MACE-MPA-0 (machine-learned potential) predicts that IrNbSi in P-62m (remark: without LO-TO splitting) has an ω_max(Γ) of 368 cm⁻¹.
r2SCAN+D3(BJ) predicts that ZnAs2Te in R3m (remark: without LO-TO splitting) has an ω_max(Γ) of 262 cm⁻¹.